compound  space group  case  theory  remark  result
F-substituted H/4H-SiC(000-1) (one H atop each outermost C, 6.1 H per nm² replaced)  -  removal of one surface atom as SiF(g), 0.98 nm² cell  rev-vdW-DF2//r2SCAN+rVV10  not checked against measurements; a rebuilt layer, which a real surface needn't reach; an upper bound; on the hexagonally stacked one of this polytype's two terraces  energy cost of removal at the easiest site found, with any ligands abstracted from the surface 8.69 eV
bare Co(0001) facet  -  reaction AlMe* → Al* + Me* (further dissociation; following AlMe3 → AlMe2* + Me* and then AlMe2* → AlMe* + Me*; the grafted Al is bonded to three Co of the surface), 0.84 nm² cell  rev-vdW-DF2//r2SCAN+rVV10  not checked against measurements  activation energy Ea 1.24 eV; barrier for the reverse reaction 0.50 eV
amorphous InGaZnO4 generated with a cooling rate of 270 K/ps  -  H atom (of a hydroxyl; nearest O at 0.979 and 2.06 Å; its O has Zn at 1.94 Å (which has 4 O), Zn at 2.03 Å (4 O), In at 2.49 Å (4 O)) at interstitial H (charge -1; as a hydroxyl; nearest metals Zn at 2.3 Å, Zn at 2.4 Å, In at 3.0 Å, Ga at 3.0 Å and In at 3.0 Å)  r2SCAN  such values missed their lab check, which had only other elements; a learned potential made the glass; metals trap two of the electrons, and in HSE06 such forms are almost never as stable as charge +1  ²H C_Q 0.257 MHz; η (EFG) 0.02
sulfur adatom on zinc (0001)  -  -  transition-state theory on r2SCAN+rVV10  this method missed its lab check on barriers  hopping rate per path in the easiest direction at 25 °C 1.9e+06 s⁻¹; hopping rate per path in the easiest direction at 100 °C 4e+07 s⁻¹; hopping rate per path in the easiest direction at 250 °C 1.2e+09 s⁻¹; hopping rate per path in the easiest direction at 400 °C 8.4e+09 s⁻¹
reaction ZrCpCl3(g) + 7/2 [AlI3]2(g) + 15/2 H2(g) → ZrAl3(s) + AlCp(g) + 3 AlClI2(g) + 15 HI(g)  -  -  rev-vdW-DF2  this method missed its lab check, putting depositions too far uphill  ΔE_rxn (electronic) 18.47 eV; ΔG_rxn (200 °C, each gas at 1 bar) 12.65 eV; ΔG_rxn (300 °C, each gas at 1 bar) 11.58 eV; ΔG_rxn (400 °C, each gas at 1 bar) 10.53 eV
cubic indium(III) phosphide  F-43m, #216  Ni substituting for In at the P core of a 90° Shockley partial, Burgers vector 1/6⟨112⟩, line along ⟨110⟩, glide plane (111), core structure: glide set, with the double-period reconstruction, one defect per 16.7 Å of line  HSE06 on r2SCAN geometries  not checked against measurements  ground-state charge of the core-segregated defect with EF at the middle of the band gap -1 e; equilibrium charge state q in the bulk for EF = E_VBM + Eg/2 -1 e; charge transition level ε(0/-1) in the bulk, relative to the VBM 0.23 eV
O vacancy near the SiO2/Si0.75Ge0.25(110) interface, with Si0.75Ge0.25 strained to Si  -  2.4 Å into the amorphous SiO2 from interface 1, at a site bonded to 2 Si  HSE06  one site in one model; one charge is only metastable; this method missed its lab check; includes rebonding  configuration-coordinate difference ΔQ between the +1 and 0 charge states 10.7 amu^½ Å
clean Si0.5Ge0.5(001)(2×1)  -  band of the antisymmetric Ge-H stretch of GeH3 bonded to Si (one mode per cell) at the reacting site after the step GeH4(g) → GeH3* + H* (at the two atoms of one dimer (bare Si and bare Si)), 2.5 nm² cell  r2SCAN+rVV10  not checked against measurements; the product may have lower forms  absolute IR intensity A per cell (E-field perpendicular to the surface) 0.6 km/mol